Computed values

| Crystal | System | Theory | Remark | Quadrupole coupling C_Q of ¹¹⁵In [MHz] |
|---|---|---|---|---|
| amorphous InGaZnO4 of low density (4.75 g/cm³) | In atom (bonded to 5 O; 3.50 Å from the defect) at interstitial H (charge -1; as a hydroxyl; nearest metals Zn at 2.5 Å, In at 2.6 Å, Zn at 2.6 Å, In at 3.0 Å and Zn at 3.0 Å) | HSE06 on r2SCAN geometries | such values missed their lab check, which had only other elements; a learned potential made the glass; it may ionize in a larger cell; metals trap two of the electrons, and in HSE06 such forms are almost never as stable as charge +1 | -84 |